Simulation summary

DFT-PBE predicts that YInSi2O7 [C2] (uniaxial strain ε = -3% along [001]) has a hole mass (harmonic mean over directions) of 2.250 m_e, an energy relative to the unstrained cell of 4.549 meV/atom and a uniaxial stress, positive in tension of -3.556 GPa. LDA+U gives Sr2HfTiO6 [Pmm2] (remark: doubtful) a hole mass (harmonic mean over directions) of 1.253 m_e. rev-vdW-DF2 predicts that ordered W0.5Mo0.5O3 [Pmc21] (+1% (001) biaxial strain) has a hole mass (harmonic mean over directions) of 1.799 m_e, an energy relative to the unstrained cell of 2.181 meV/atom and a mean in-plane stress, positive in tension of 2.825 GPa. DFT (LDA) predicts that V2O5 [Pmmn] has a hole mass (harmonic mean over directions) of 1.773 m_e.